DFT results

formula; functional; remark; σ(U) over sites next to voids [eV]
an interstitial O2 molecule in amorphous In-Ga-Zn oxide (In:Ga:Zn = 2:1:3); DD-PBE0; "a learned potential made the glass; not checked against measurements, and a related check on crystals missed"; 0.36